| formula | system | functional | remark | segregation energy from its most stable site in bulk Al (negative if bound) (most stable site) [eV] |
|---|---|---|---|---|
| Ti at the [1-10] Σ19 (331) symmetric tilt GB in fcc Al | solute coverage 1.15 atoms/nm² | r²SCAN | this method missed its lab check | -0.08 |